Task: estimate the LAK on r²SCAN geometries result for an O atom (bonded to 1 In and 2 Ga at 1.79 to 2.26 Å) in low-density amorphous InGaZnO4 (5.24 g/cm³) (defect-free quenched configuration #3) (remark: such values missed their lab check; a learned potential made the glass).
Answer: ¹⁷O NMR quadrupolar coupling parameter C_Q -5.07 MHz